Q: What does r2SCAN give for a Znᵢ center in RuMgO₄ (P2/c)?
A: The change of the cell's net moment with one Zn atom added is 0.91 μB.

Q: What does r2SCAN give for interstitial Zn in orthorhombic BeSiN2 (Pna21)?
A: The change of the cell's net moment with one Zn atom added is 0.00 μB.